Calculated properties

formula & space group & case & functional & density of states within about 0.4 eV of the Fermi level [states/eV per atom] \\
\hline
Sr3TaGa2O9 & P-3m1 & - & optB88-vdW & 0.459 \\
RuIrO$_4$ & Cmmm, orthorhombic & neutral Ir vacancy (V$_\text{Ir}$), 24-atom cell & PBEsol & 0.539 \\